Calculated properties

r²SCAN+rVV10 gives a gain peak (mostly the antisymmetric stretch of H bonded to two Si) in the infrared difference spectrum (after less before, reacting groups only, field normal to the surface, 20 cm-1 line width) of the step Si2H6(g) → Si2H5* + H* (at the two atoms of one dimer (bare Si and bare Si)) on pristine Si(001)(2×1) (slab model with a cell area of 2.4 nm²) (remark: the product may have lower forms) a harmonic wavenumber of 1786 cm-1.
r²SCAN predicts that the Ge–H complex (Ge_Si–Hᵢ) in α-quartz SiO₂ (charge -1, C1 symmetry, local vibrational mode: the highest of 2, mainly a stretch of O-H) (remark: the structure may be metastable in r2SCAN; rough, as the stretch pulls hard on its neighbours) has a harmonic wavenumber of 3303 cm-1, a harmonic wavenumber (D in place of the defect's H) of 2411 cm-1 and a harmonic wavenumber (¹⁸O in place of ¹⁶O at an O 0.98 Å from the defect's H) of 3291 cm-1.